DFT results

With RPBE ΔSCF on r2SCAN+rVV10 geometries, we obtain for a surface Ta atom (bonded to 2 H and 10 Ta; level with the adsorbate-free surface's top heavy atom; one of 3 alike) beside reacted trisilylamine (split into H3NSi3 (on Ta) and 6 × H (on Ta)) on Ta(110) (clean surface) (coverage 0.81 per nm²) (remark: its lab check passed, but had no case like this; other products may be lower) a Ta 4f7/2 BE (vs. EF, one-point calibration to experiment) of 21.98 eV and a Ta 4f7/2 binding energy shift relative to the substrate peak of 0.42 eV.

With RPBE ΔSCF on r2SCAN+rVV10 geometries, we obtain for a surface Ta atom (bonded to 3 N, and to Mo of the adsorbate; level with the adsorbate-free surface's top heavy atom) beside reacted MoCl5 (split into Cl2Mo (on Ta) and 3 × Cl (on Ta)) on bare θ-TaN(0001), ending in Ta (coverage 1.12 per nm²) (remark: its lab check passed, but had no case like this; the surface is metastable, as it has a lower form; its calibration, in a metal, may not carry over; other products may be lower) a Ta 4f7/2 BE (vs. EF, one-point calibration to experiment) of 22.23 eV.